DFT results

compound; symmetry; case; theory; remark; E_f [eV]
CoPt₄Ni₃Si₈; Pm, #6; neutral antisite cobalt on the platinum sublattice (Co_Pt) (site 4 of 4), 32-atom cell, from the pure elements; PBEsol; -; 0.21
Pt₃PdTe₈; C2/m, #12; neutral tellurium monovacancy (V_Te) (site 2 of 3), 36-atom cell, from the pure elements; HSE06; doubtful: it includes the strain energy of another functional's geometry; 1.78